Calculated properties

Calculations on the step AlH(CH₃)₂I* + Cu* → AlH(CH₃)I* + Cu(CH₃)* on the Al-terminated (001) facet of the θ phase of CuAl₂ with harmonic transition-state theory on optB88-vdW//rev-vdW-DF2 (remark: the same calculation in rev-vdW-DF2 missed its lab check on barriers; the surface itself rearranges; the saddle is only one stage's, and another may be higher; DFT didn't follow the whole path) yield a log10 k_fwd (s⁻¹ per site, unit coverages) at 200 °C of 5.9, a log10 k_fwd (s⁻¹ per site, unit coverages) at 300 °C of 6.9 and a log10 k_fwd (s⁻¹ per site, unit coverages) at 400 °C of 7.7.